Simulation summary

| Crystal | System | Method | Remark | Result |
|---|---|---|---|---|
| (OH + H)/Si0.5Ge0.5(100) (Si–OH and Ge–H on each dimer, alternate sides of the row) | surface Si atom (bonded to O and 2 Si, and to I of the adsorbate; 1.6 Å below the adsorbate-free surface's top heavy atom) beside reacted SiH2I2 (split into H2ISi (on Ge) and I (on Si)), adsorbed at a surface density of 0.82 × 10¹⁴ per cm² | r2SCAN ΔSCF on r2SCAN+rVV10 geometries | its lab check passed, but had no case like this; one random arrangement of the alloy; other products may be lower | core-level Si 2p3/2 binding energy (from the vacuum level of the adsorbate-free surface, calibrated to one measured line) 105.13 eV; core-level Si 2p3/2 binding-energy shift (relative to the substrate's own line) 1.50 eV; initial-state part of the Si 2p3/2 shift (relative to the substrate's own line) 0.96 eV; final-state (screening) part of the Si 2p3/2 shift (relative to the substrate's own line) 0.54 eV |
| bare β-Si3N4(10-10) | surface Si atom (bonded to 3 N, and to Cl of the adsorbate; 0.5 Å above the adsorbate-free surface's top heavy atom; one of 2 alike) beside reacted AlCl3 (split into AlCl (on N) and 2 × Cl (on Si)), coverage 0.76 per nm² | PBEsol ΔSCF on r2SCAN+rVV10 geometries | its lab check passed, but had no case like this; other products may be lower | core-level Si 2p3/2 binding energy (from the vacuum level of the adsorbate-free surface, calibrated to one measured line) 108.05 eV; core-level Si 2p3/2 binding-energy shift (relative to the substrate's own line) 0.78 eV |